Simulation summary

| compound | symmetry | case | theory | result |
|---|---|---|---|---|
| K4ZnAsP | R3m | - | DFT-r2SCAN | unit-cell edge length a 5.683 angstrom; unit-cell parameter c 26.48 angstrom; density ρ 2.204 g/cc; mean NN distance 2.862 angstrom; smallest first-neighbour distance of zinc 2.192 angstrom; longest Zn bond length in the first coordination shell 2.289 angstrom |
| CdHgS2 | P3m1 | - | DFT-PBEsol | unit-cell edge length a 4.147 angstrom; unit-cell parameter c 13.52 angstrom; density ρ 6.221 g/cc; mean NN distance 2.536 angstrom; smallest first-neighbour distance of sulfur 2.529 angstrom; longest S bond length in the first coordination shell 2.552 angstrom |
| Zn₃SeTe₂ | P3m1 | (0001)-plane biaxial strain: +1% | DFT-r2SCAN | unit-cell edge length a 4.256 angstrom; unit-cell parameter c 20.65 angstrom; density ρ 5.437 g/cc; mean NN distance 2.567 angstrom; smallest first-neighbour distance of tellurium 2.626 angstrom; longest Te bond length in the first coordination shell 2.654 angstrom |
| GdY₃Fe₄O₁₂ | Pm | - | PBE+U | unit-cell edge length a 5.341 angstrom; length of lattice vector b 7.715 angstrom; unit-cell parameter c 5.639 angstrom; lattice parameter β (conventional cell) 90.00 ° |
| InGaSTe | Pm | (001)-plane biaxial strain: +2.4% | DFT-PBE | unit-cell edge length a 6.256 angstrom; length of lattice vector b 4.191 angstrom; unit-cell parameter c 9.724 angstrom; density ρ 4.484 g/cc; mean NN distance 2.559 angstrom; smallest first-neighbour distance of gallium 2.390 angstrom |
| TiMoS4 | P-6m2 | - | PBE+D3(BJ) | unit-cell edge length a 3.219 angstrom; unit-cell parameter c 11.86 angstrom; density ρ 4.246 g/cc; mean NN distance 2.410 angstrom; smallest first-neighbour distance of titanium 2.406 angstrom; longest Ti bond length in the first coordination shell 2.406 angstrom |
| ZrTi₃O₈ | Cm | (010)-plane biaxial strain: +1% | DFT-PBEsol | unit-cell edge length a 10.66 angstrom; length of lattice vector b 3.805 angstrom; unit-cell parameter c 7.726 angstrom; density ρ 4.117 g/cc; mean NN distance 1.929 angstrom; smallest first-neighbour distance of titanium 1.882 angstrom |
| Pt3SSe3Te2 | P3m1 | +1.5% biaxial strain in the (0001) plane | PBE+D3(BJ) | unit-cell edge length a 3.901 angstrom; unit-cell parameter c 14.33 angstrom; density ρ 9.758 g/cc; mean NN distance 2.572 angstrom; smallest first-neighbour distance of tellurium 2.630 angstrom; longest Te bond length in the first coordination shell 2.640 angstrom |